Simulation summary

| Crystal | System | Functional | Enthalpy relative to the rock-salt phase [meV/atom] |
|---|---|---|---|
| wurtzite InSb | at 1 GPa | DFT-PBEsol | -28.42 |